{"formula": "amorphous HfO2 surface with an OH density of 6.7 nm⁻²", "case": "reaction [C2H5S]* + HfCp(NMe2)3 → NMe2* + [C2H5S]Hf(C5H5)(NMe2)2 (HfCp(NMe2)3 = (cyclopentadienyl)tris(dimethylamido)hafnium) at a full inhibitor layer of ethanethiol (bound by EtSH + OH* → C2H5S* + H2O; 3.3 per nm²), supercell area of 1.19 nm²", "xc": "r²SCAN+rVV10", "remark": "not checked against measurements; one patch of a glass that a learned potential made; the separated products may be too high", "reaction energy (from the separated reactants to the separated products) [eV]": 0.00}
{"formula": "the gas-phase reaction Sn(OMe)2 → SnH(OMe) + HCHO", "xc": "transition-state theory on ωB97M(2)//PBE0-D3(BJ)", "remark": "not checked against measurements; the saddle lies below the separated products", "log10 of the high-pressure rate constant in s⁻¹ (200 °C)": -3.3, "log10 of the high-pressure rate constant in s⁻¹ (300 °C)": -0.3, "log10 of the high-pressure rate constant in s⁻¹ (400 °C)": 1.8}
{"formula": "wurtzite aluminium nitride", "sg": "P6_3mc", "case": "silicon on the nitrogen site, charge +2, spin 3/2, about C3v symmetry, nucleus: Al with 4 N at 1.86 to 2.11 Å, 1 Si at 2.42 Å and 3 Al at 2.61 Å, 2.42 Å from the atom with the most spin", "xc": "PBEsol on HSE06 geometries", "quadrupole coupling eQVzz/h of ²⁷Al [MHz]": 11.4, "net spin on the atom (in its Voronoi cell) [electrons]": 0.073}
{"formula": "otherwise clean Si(001)-2×1", "case": "reaction SiHCl2* → SiCl2* + H* (decomposition of an adsorbed fragment; the group's H moves to a surface Si atom that is three or more bonds from its site, and its Si atom bonds to a surface Si atom that is two bonds from its site) at the two atoms of one dimer (Si-SiHCl2 and Si-H), 2.36 nm² cell", "xc": "RPBE//r²SCAN+rVV10", "remark": "r2SCAN+rVV10 missed its lab check on barriers; a lower path may exist", "activation barrier (from the start of the path) [eV]": 1.48, "reverse barrier [eV]": 2.34, "overall barrier (largest rise from any state to a later one) [eV]": 1.62}
{"formula": "amorphous Al2O3 surface with an OH density of 7.2 nm⁻²", "case": "MoO2Cl2 adsorbed on a full inhibitor layer of butyl(dimethylamino)dimethylsilane (bound by SiMe2(nBu)(NMe2) + H* → SiC6H15* + C2H7N; 2.7 per nm²), supercell area of 1.11 nm²", "xc": "r²SCAN+rVV10", "remark": "one patch of a glass that a learned potential made; the slab has a lower form", "shortest distance from the molecule's Mo to an inhibitor's H [Å]": 3.23, "height of the precursor's Mo above the undisturbed layer's top heavy atom [Å]": -0.2, "net Bader charge of the adsorbed molecule [e]": -0.02}
{"formula": "Li-Al co-doped wurtzite ZnO with 4.17% Li and 4.17% Al on the cation sites", "case": "relaxed lattice parameters and positions (zero stress), one Zn44Li2Al2O48 SQS, no configurational averaging", "xc": "PBEsol", "remark": "the same calculation in r2SCAN+rVV10 missed its lab check", "optical permittivity perpendicular to c": 4.87, "optical permittivity along c": 4.94}
{"formula": "OH-terminated amorphous InGaZnO4 (6.9 OH nm⁻²)", "case": "surface O atom (bonded to H and Ga; donating an H bond to O; level with the surface's top heavy atom)", "xc": "r²SCAN ΔSCF on r²SCAN+rVV10 geometries", "remark": "its lab check passed, but had no case like this; one small patch, and a learned potential made the glass; the surface is metastable, as it has a lower form", "core-level O 1s binding energy (from the vacuum level, calibrated to one measured line) [eV]": 536.09, "core-level O 1s binding-energy shift (relative to the substrate's own line) [eV]": 1.55, "initial-state part of the O 1s shift (relative to the substrate's own line) [eV]": -0.08, "final-state (screening) part of the O 1s shift (relative to the substrate's own line) [eV]": 1.63}
{"formula": "zinc blende ZnO with Mg on 25% of the cation sites", "case": "stress-free, one quasi-random Zn36Mg12O48 cell", "xc": "r²SCAN+rVV10", "remark": "not checked against measurements", "lattice constant a [Å]": 4.541}